Computed values

Formula & Case & Functional & Remark & Result \\
\hline
a-InGaZnO4 model prepared by cooling at 270 K/ps & O vacancy holding one H (charge 0; with one electron trapped on metals) & r2SCAN meta-GGA & not checked against measurements; a learned potential made the glass; such forms are almost never the stable ones; some sites may ionize in a larger cell; some sites aren't minima in HSE06; some sites have a separate and much higher structure than the next lower charge's & site-averaged root-mean-square width of the overall ESR hyperfine envelope from In, Ga and H nuclei (21 sites) 430.8 mT; rms width of the whole ESR spectrum from In, Ga and H hyperfine splittings (smallest of 21 sites) 70.1 mT; square root of the second central moment of the full In, Ga and H EPR hyperfine pattern, maximum over 21 sites 729.2 mT; standard deviation (1σ) across 21 sites of the overall rms ESR linewidth from In, Ga and H hyperfine coupling 218.8 mT \\
amorphous In-Ga-Zn oxide (In:Ga:Zn = 2:1:1) & O vacancy holding one H (charge 0; with one electron trapped on metals) & r2SCAN meta-GGA & not checked against measurements; a learned potential made the glass; such forms are almost never the stable ones; some sites may ionize in a larger cell; some sites ionize in HSE06; some sites have a separate and much higher structure than the next lower charge's & site-averaged root-mean-square width of the overall ESR hyperfine envelope from In, Ga and H nuclei (12 sites) 265.5 mT; rms width of the whole ESR spectrum from In, Ga and H hyperfine splittings (smallest of 12 sites) 42.9 mT; square root of the second central moment of the full In, Ga and H EPR hyperfine pattern, maximum over 12 sites 741.8 mT; standard deviation (1σ) across 12 sites of the overall rms ESR linewidth from In, Ga and H hyperfine coupling 209.2 mT \\
amorphous oxide with a metal composition of In:Ga:Zn = 1:3:6 & O vacancy holding one H (charge 0; as H on metal; the missing O was bonded to 1 Ga and 3 Zn; nearest metals Zn at 1.6 Å, Ga at 1.8 Å, Zn at 2.2 Å, Zn at 2.7 Å and Zn at 3.5 Å) & HSE06 on r2SCAN geometries & not checked against measurements; a learned potential made the glass; this form is never the stable one in HSE06 & rms width of the whole ESR spectrum from In, Ga and H hyperfine coupling 64.0 mT; rms EPR linewidth ΔB_rms (whole pattern, In, Ga and H hyperfine structure, top-contributing nucleus left out) 18.6 mT; normalized participation ratio of the spin density (~150-atom cell) 0.041 \\